First-principles data

GeC (germanium carbide), neutral missing carbon atom in a sheet, 32-atom cell; DFT (PBE) (remark: doubtful); EA 3.94 eV
hexagonal PtRu5 (#187), under +1.5% of biaxial strain in the (0001) plane; DFT (PBE); unit-cell edge length a 2.776 angstrom; c 12.93 angstrom
GeSb2SeTe3, two-dimensional structure; DFT-LDA (remark: doubtful); EA 5.03 eV
Mo2SeTe7W2, two-dimensional structure; DFT (PBEsol); mean density of states in a window of roughly ±0.4 eV centred on E_F 0.257 states/eV per atom; ΔE_mix vs. isostructural 2D WMoTe4 and 2D WMoSe4 -6.046 meV atom⁻¹
orthorhombic Ta2O5 (ditantalum pentoxide) (#65), (010) facet, 6.5 Å film; DFT (r2SCAN); EA 3.50 eV [expt.: Ta2O5 (phase not stated): electron affinity = 3.3 eV]
BP (boron monophosphide), thin (110)-oriented layer, about 10 Å thick; HSE06@PBE; calculated band gap E_g 1.26 eV
hexagonal CdClHO (#186), (11-20) facet, 5.5 Å film; DFT-LDA; EA 4.80 eV
trigonal HfReSi (#157), neutral hafnium on the rhenium site, 27-atom cell, from the pure elements; PET-OMAD-S (machine-learned potential); E_f 1.26 eV
3R-WS2 (R3m), sheet, 3 layers; PET-OMat-S+D3(BJ) (machine-learned potential); cleavage energy 0.56 J/m2
LaCoAl4 (Pmma), neutral Al vacancy (next to 2 Co), 24-atom cell, from the pure elements; RPBE (remark: doubtful: it includes the strain energy of another functional's geometry); E_f 1.95 eV
tetragonal AuZr2 (#139), (100) facet, 8.3 Å film; DFT-LDA; mean density of states in a window of roughly ±0.2 eV centred on E_F 1.071 states/eV per atom
TaPtAs2Br2 (Pm), sheet, 1 layer; PBE+D3(BJ); formation energy from the elements -0.25 eV/atom